First-principles data

According to Stillinger-Weber (force field), Zn4S3Te [Cm] (-3% biaxial strain in the (001) plane) has an E(ε) − E(0) of 17.35 meV per atom and an average in-plane stress (tensile positive) of -4.286 GPa.
According to GGA-PBEsol, hexagonal HfN [P6<sub>3</sub>/mmc] (under biaxial strain of +1.5% in the (0001) plane) has an E(ε) − E(0) of 9.939 meV per atom and an average in-plane stress (tensile positive) of 9.335 GPa.
At the PET-OMat-S+D3(BJ) (machine-learned potential) level, monoclinic ordered Ga<sub>0.5</sub>Al<sub>0.5</sub>N [Pm] (under biaxial strain of +1.5% in the (100) plane) shows an E(ε) − E(0) of 6.454 meV per atom and an average in-plane stress (tensile positive) of 7.591 GPa.
According to GGA-PBE, monoclinic Ta<sub>4</sub>WTi<sub>2</sub>C<sub>7</sub> [Cm] (under biaxial strain of -0.8% in the (001) plane) has an E(ε) − E(0) of 2.840 meV per atom and an average in-plane stress (tensile positive) of -5.147 GPa.
At the GFN1-xTB (tight binding) level, rhombohedral Ti<sub>5</sub>CN<sub>4</sub> [R-3m] (under biaxial strain of +1% in the (0001) plane) shows an E(ε) − E(0) of 2.917 meV per atom and an average in-plane stress (tensile positive) of 4.020 GPa.
At the PET-OMAD-S (machine-learned potential) level, Ga7AlAs8 [Cm] (+2% biaxial strain in the (100) plane, other dimensions held) shows an E(ε) − E(0) of 8.587 meV per atom and an average in-plane stress (tensile positive) of 2.885 GPa.
At the r²SCAN level, wurtzite ZnO [P6<sub>3</sub>mc] (uniaxial strain ∥ [0001]: +2.4%, transverse dimensions constant) shows an E(ε) − E(0) of 4.690 meV per atom and a uniaxial normal stress (compression negative) of 5.306 GPa.
At the SevenNet-0 (machine-learned potential) level, Bi₂TiAlO₆ [Amm2, no. 38] (-2% uniaxial strain along [010]) shows an E(ε) − E(0) of 2.474 meV per atom and a uniaxial normal stress (compression negative) of -3.220 GPa.